Simulation summary

compound & space group & functional & result & measured \\
\hline
DyPdSb & F-43m & r²SCAN & density 9.20 g/cc; formation energy with respect to competing phases -154 meV per atom & - \\
orthorhombic zinc silicon phosphide (ZnSiP$_{2}$) & Pna2$_{1}$ & r²SCAN & density 3.41 g/cc; formation energy with respect to competing phases 8 meV per atom; cohesive energy E$_{c}$ 3.62 eV/atom & ZnSiP2 (I-42d): density = 3.39 g/cm³ (X-ray) \\
monoclinic RbSiF$_{5}$ & P2$_{1}$ & r2SCAN+rVV10 & density 3.57 g/cc; cohesive energy E$_{c}$ 4.88 eV/atom & - \\
LiMgCd3InO6 & C2 & r²SCAN & density 6.86 g/cc; formation energy with respect to competing phases 40 meV per atom; cohesive energy E$_{c}$ 3.88 eV/atom & - \\
rhombohedral ThNiCu$_{2}$ & R$\bar{3}$m & r²SCAN & density 10.93 g/cc; formation energy with respect to competing phases 86 meV per atom; cohesive energy E$_{c}$ 4.76 eV/atom; N(E$_{F}$) 0.71 per eV per atom & - \\
rhombohedral Cs$_{4}$MgCl$_{6}$ & R$\bar{3}$c & r2SCAN+rVV10 & density 3.38 g/cc; formation energy with respect to competing phases 21 meV per atom; cohesive energy E$_{c}$ 3.49 eV/atom & - \\
hexagonal NaBeSb & P6$_{3}$/mmc & r2SCAN+rVV10 & density 3.74 g/cc; formation energy with respect to competing phases 5 meV per atom; cohesive energy E$_{c}$ 2.89 eV/atom & density = 3.71 g/cm³ (Ni2In type, directly measured density) \\
Zr3N & P6322 & LDA & density 6.88 g/cc; formation energy with respect to competing phases 16 meV per atom; N(E$_{F}$) 0.62 per eV per atom & - \\